DFT-r2SCAN predicts that CaSrBa4O6 (space group C2/m, no. 12) (remark: doubtful: the cell and its end members may not have kept one structure) has a mixing enthalpy with respect to Immm Ba2SrO3 and Immm Ba2CaO3 of 2.572 meV per atom.